## hydrogen-terminated germanium (111) surface with one H on each topmost atom, recoil ejection of Ge from the surface, Ge kicked along the outward surface normal with 11.12 eV, bonded by 4 Ge-Ge bonds, 2.34 Å beneath the topmost atom, 1.25 nm² supercell, T = 0 K, single trajectory
r2SCAN molecular dynamics results
surface-normal KE of Ge (t = 80.44 fs): 3.73 eV
surface-normal KE of Ge (t = 98.04 fs): 2.47 eV
surface-normal KE of Ge (t = 117.84 fs): 1.66 eV
surface-normal KE of Ge (t = 144.24 fs): 1.14 eV
surface-normal KE of Ge (t = 177.24 fs): 0.80 eV